DFT results

formula	space group	system	functional	N(E) within ~0.4 eV of EF [states/eV per atom]
MoTaSi2C4	P3m1, trigonal	Ga incorporated on the Mo sublattice (Ga_{Mo}), 1/4 substitution	r2SCAN meta-GGA	0.341